{"compound": "trigonal ZnHgSeTe", "space_group": "P3m1", "system": "under biaxial strain of +3% in the (001) plane, other dimensions fixed", "method": "PBEsol", "minimum optical phonon frequency ω_min at the Γ point (imaginary modes negative) [cm^-1]": 22.46}
{"compound": "orthorhombic La2AgCu", "space_group": "Amm2", "method": "MACE-MPA-0 (machine-learned potential)", "minimum optical phonon frequency ω_min at the Γ point (imaginary modes negative) [cm^-1]": 62.23}
{"compound": "rhombohedral MnSiO3", "space_group": "R-3", "system": "under biaxial strain of +1.6% in the (0001) plane, other dimensions fixed", "method": "MACE-MPA-0 (machine-learned potential)", "minimum optical phonon frequency ω_min at the Γ point (imaginary modes negative) [cm^-1]": 156.7}
{"compound": "Ir4P4Te3S", "space_group": "R3", "system": "-1.5% biaxial strain in the (0001) plane", "method": "MACE-MPA-0 (machine-learned potential)", "minimum optical phonon frequency ω_min at the Γ point (imaginary modes negative) [cm^-1]": 100.6}
{"compound": "Cs3Ag3P2", "space_group": "R-3m", "method": "r2SCAN", "minimum optical phonon frequency ω_min at the Γ point (imaginary modes negative) [cm^-1]": 43.25, "one-third of the trace of the high-frequency dielectric tensor": 6.112, "n_avg (long-wavelength limit, mean over directions)": 2.472}
{"compound": "trigonal Ca2Au2PSb", "space_group": "P3m1", "system": "under an applied pressure of 4 GPa", "method": "SevenNet-l3i5 (machine-learned potential)", "minimum optical phonon frequency ω_min at the Γ point (imaginary modes negative) [cm^-1]": 59.55}
{"compound": "CsCu2RhCl6", "space_group": "R-3", "system": "at 6 GPa", "method": "HSE06", "minimum optical phonon frequency ω_min at the Γ point (imaginary modes negative) [cm^-1]": 42.51}
{"compound": "rhombohedral V2MoN3", "space_group": "R32", "system": "with the lattice vectors of Ta2MoN3", "method": "PET-MAD-S 1.6 (machine-learned potential)", "minimum optical phonon frequency ω_min at the Γ point (imaginary modes negative) [cm^-1]": 205.3}